Computed values

Formula, Symmetry, Case, Method, Remark, Result
the reaction H2O* → OH* + H* on Ir(111) precovered with 1.9 (Cp) per nm², -, 1.61 nm² cell, r2SCAN+rVV10//rev-vdW-DF2, "the same calculation in rev-vdW-DF2 missed its lab check on clean surfaces' barriers; the layer has a lower arrangement that the search missed; counts from the reactant's rearranged layer; the top may be too high, as its layer is in a higher form than the reactant's", reverse Ea relative to isolated adsorbed products 0.88 eV; transition-state energy referenced to the vapour-phase reactant 0.25 eV
aqueous cleavage of the Si-O bond of Si(OH)3-OSi(CH3)3 (a cluster model of a silylated oxide or low-k film) by HF, -, "with 3 extra explicit water molecules and 1 M etchant, via an associative route", LC-ωPBE-D3(BJ)/SMD//B3LYP-D4, "this method missed its lab check; in ωB97M-V/SMD it lies below a neighboring minimum, so is no barrier from that side", Gibbs free energy of the second transition state (H transfer) relative to the separated reactants at 25 °C 47.7 kJ/mol
amorphous 1:3:6 indium-gallium-zinc oxide, -, "Zn atom (bonded to 3 O and 1 H; to 4 O without the defect; 1.58 Å from the defect) at an O vacancy holding one H (charge -1; as H on metal; the missing O was bonded to 4 Zn; nearest metals Zn at 1.6 Å, Zn at 1.8 Å, Zn at 1.8 Å, Zn at 2.3 Å and Zn at 3.1 Å)", r²SCAN, "such values missed their lab check; a learned potential made the glass; metals trap two of the electrons, and in HSE06 such forms are almost never as stable as charge +1; the sign means little, as η is near 1", nuclear quadrupole coupling constant C_Q of ⁶⁷Zn -9.3 MHz; quadrupolar asymmetry 1
monoclinic ZrO2, P21/c, "Ge on Zr's site next to Ti on Zr's site, in its lowest form at each charge", HSE06, the pair may not be bound; the supercell may bias an open shell's anisotropy; not checked against measurements, "linear strain dependence of the formation energy under in-plane biaxial tension on (001), defect charge -3, Fermi level pinned at the valence band edge -196 meV/%; strain sensitivity of the charged-state formation energy at the VBM, q = -3, uniaxial tensile stress along [100], signed per unit tensile strain -159 meV/%"